Simulation summary

Q: What does r2SCAN on HSE06 geometries give for a vacancy of O next to a vacancy of Zn in wurtzite ZnO (P63mc) (charge +2, spin 1, about Cs symmetry, nucleus: Zn with 4 O at 1.94 to 2.01 Å, 2.01 Å from the atom with the most spin, mean of 2 alike, the lower in isotropic coupling's size of 2 such)?
A: The CQ(⁶⁷Zn) is 13.2 MHz and the Voronoi atomic spin population ρ is 0.013 electrons.